| compound | symmetry | method | magnetization M [μB per atom] |
|---|---|---|---|
| BaCaRuO4 | I4mm | hybrid DFT (HSE06) | 0.29 |